We ran r²SCAN+rVV10 on IrTe2I in Pca21 and found that its volume is 27.5 A^3/atom.
When CdPbSe2 in P3m1, no. 156 (non-spin-polarized) is calculated with r²SCAN+rVV10, the ΔEf is -0.65 eV/atom.
When In2Ba3O5Cl2 in I4/mmm, no. 139 (start: r²SCAN) is calculated with GW (G₀W₀@r²SCAN), the theoretical E_gap is 3.35 eV.
We ran DFT-r2SCAN on YB2C2 in P4/mbm, no. 127 and found that its volume is 10.2 A^3/atom.
We ran DFT-r2SCAN on Ba4Cu2S3 in P-3m1 and found that its ΔEf is -1.58 eV/atom.
We ran HSE06+D3 on SnP2SeS5 in P1 and found that its theoretical smallest direct gap is 2.16 eV, its mass per unit volume is 3.52 g/cc and its formation energy ΔEcp relative to the most competing phases is 3 meV per atom.
When C6N3Cl15 in R3m, no. 160 is calculated with r²SCAN+D4, the mass per unit volume is 1.73 g/cc and the formation energy ΔEcp relative to the most competing phases is 70 meV per atom.
When NbRhSr2O6 in P2_1/m, no. 11 is calculated with DFT-r2SCAN, the volume is 12.6 A^3/atom.
We ran DFT-r2SCAN on Mg2Co5NiC2 in P4/mmm and found that its mass per unit volume is 6.62 g/cc, its formation energy ΔEcp relative to the most competing phases is 53 meV per atom, its crystal binding energy relative to isolated atoms is 4.68 eV/atom and its total density of states (TDOS) at EF is 0.25 per eV per atom.
As measured, Bi2NiMnO6 (C2) has a saturation moment per atom of 0.4 μB (bulk). We ran r²SCAN+U on double perovskite bismuth nickel manganese oxide in P2_1/c, no. 14 and found that its magnetic moment per atom is 0.50 Bohr magnetons per atom.
When Zr2BrCl5 in Amm2 is calculated with r²SCAN+rVV10, the mass per unit volume is 3.36 g/cc, the formation energy ΔEcp relative to the most competing phases is 6 meV per atom and the crystal binding energy relative to isolated atoms is 4.52 eV/atom.
When La2SbI2 in R-3m, no. 166 is calculated with r²SCAN+rVV10, the volume is 39.1 A^3/atom.
When PbRb2Cl2F4 in I4/mmm, no. 139 is calculated with DFT-r2SCAN, the theoretical E_gap is 3.44 eV.
When B4H4S6 in P-1 is calculated with r²SCAN+D4, the volume is 17.2 A^3/atom.
We ran DFT-HSE06 on SnInCu3Se5 in P1, no. 1 and found that its theoretical E_gap is 0.35 eV.
When BaRaSe2 in R-3m, no. 166 is calculated with r²SCANh, the volume is 38.3 A^3/atom.